First-principles data

With DFT (PBEsol), we obtain for the neutral point defect V_P (4-fold site) in Y2Cu2P3 [P-1] (28-atom cell, chemical potentials of the pure elements) a formation energy of 3.05 eV.
With BEEF-vdW, we obtain for the neutral point defect V_Ga in CaNi2Ga2 [I4/mmm] (25-atom cell, chemical potentials of the pure elements) (remark: doubtful: it includes the strain energy of another functional's geometry) a formation energy of 1.51 eV.
Calculations on the neutral point defect V_Cs in CsCuSe4 [P2_12_12_1] (48-atom cell, chemical potentials of the pure elements) with DFT (r2SCAN) (remark: doubtful: it includes the strain energy of another functional's geometry) yield a formation energy of 3.31 eV.
Calculations on the neutral point defect Ge_Ga in Ca3Pd2Ga3Ge [P31m] (27-atom cell, chemical potentials of the pure elements) with MS-B86bl (remark: doubtful: it includes the strain energy of another functional's geometry) yield a formation energy of 0.10 eV.
Calculations on the neutral point defect He_i in LiRuF6 [P312] (24-atom cell, chemical potentials of the pure elements) with DFT (PBEsol) yield a formation energy of 0.56 eV.
With hybrid DFT (HSE06), we obtain for a neutral Se vacancy (3-fold site) in LaRh6Se8 [R-3] (30-atom cell, from the pure elements) (remark: doubtful: it includes the strain energy of another functional's geometry) a formation energy of 2.46 eV.
With MACE-MPA-0+D3(BJ) (machine-learned potential), we obtain for the neutral point defect V_O (next to 1 Mg and 3 Sn) in Mg3Sn2ZnO6 [Pm] (24-atom cell, chemical potentials of the pure elements) a formation energy of 3.84 eV.
Calculations on a neutral Hf vacancy (12-fold site) in Hf4Co7Ge3Si3 [R3m] (34-atom cell, from the pure elements) with SevenNet-0 (machine-learned potential) yield a formation energy of 3.28 eV.
With PET-OMAD-S (machine-learned potential), we obtain for the neutral point defect V_Sr in SrBiAs [Cmcm] (30-atom cell, chemical potentials of the pure elements) a formation energy of 3.33 eV.
With DFT (PBEsol), we obtain for the neutral point defect V_Si (site 1 of 10) in SnSi10C [Pm] (48-atom cell, chemical potentials of the pure elements) a formation energy of 2.29 eV.
Calculations on the neutral point defect Pd_Se in YPd3Se4 [Pm-3n] (32-atom cell, chemical potentials of the pure elements) with r2SCAN-L (remark: doubtful: it includes the strain energy of another functional's geometry) yield a formation energy of 2.07 eV.
Calculations on the neutral point defect V_Si (next to 4 Si) in a sheet of Si2Se (Se-rich case, periodic cell with 24 atoms) with DFT-LDA (remark: doubtful: it includes the strain energy of another functional's geometry) yield a formation energy of 2.22 eV.
With PET-MAD-S 1.6 (machine-learned potential), we obtain for the neutral point defect V_Mg in MgAgF4 [P2_1/c] (24-atom cell, chemical potentials of the pure elements) a formation energy of 10.25 eV.
With DFT (PBEsol), we obtain for the neutral point defect Hg_Zn (site 2 of 4) in HgZn4S2Te3 [Cm] (30-atom cell, chemical potentials of the pure elements) a formation energy of 0.84 eV.
Calculations on the neutral point defect C_i in Hf3NbC4 [Cmmm] (32-atom cell, chemical potentials of the pure elements) with DFT (r2SCAN) yield a formation energy of 4.62 eV.
With DFT (PBEsol), we obtain for the neutral point defect V_S (site 3 of 5) in Cd6HgS5Se2 [R3m] (42-atom cell, chemical potentials of the pure elements) a formation energy of 2.79 eV.
With mBEEF, we obtain for the neutral point defect Li_i in In7AlP8 [Fmm2] (32-atom cell, chemical potentials of the pure elements) (remark: doubtful: it includes the strain energy of another functional's geometry) a formation energy of 0.29 eV.
Calculations on the neutral point defect Al_P (site 4 of 6) in GaAl4BP6 [P1] (24-atom cell, chemical potentials of the pure elements) with WC (remark: doubtful: it includes the strain energy of another functional's geometry) yield a formation energy of 4.00 eV.
With hybrid DFT (HSE06), we obtain for the neutral point defect V_Cl in MnN4H8Cl2 [C2/m] (45-atom cell, chemical potentials of the pure elements) a formation energy of 4.33 eV.
Calculations on the neutral point defect Sr_i in SrCaGa4O8 [Imm2] (28-atom cell, chemical potentials of the pure elements) with DFT (r2SCAN) yield a formation energy of -0.55 eV.
With PET-OMat-S (machine-learned potential), we obtain for a neutral Si vacancy in Ba3Cu3Si2 [R-3m] (32-atom cell, from the pure elements) a formation energy of 1.72 eV.
Calculations on the neutral point defect F_i in MgZnO2 [P2/m] (32-atom cell, chemical potentials of the pure elements) with r2SCAN+D4 yield a formation energy of 2.49 eV.
With hybrid DFT (HSE06), we obtain for the neutral point defect H_i in PtAgBi2O6 [R3] (30-atom cell, chemical potentials of the pure elements) (remark: doubtful: it includes the strain energy of another functional's geometry) a formation energy of -1.33 eV.
Calculations on the neutral point defect V_Pd in La5Pd2Au [I4/mcm] (32-atom cell, chemical potentials of the pure elements) with MACE-MPA-0 (machine-learned potential) yield a formation energy of 2.16 eV.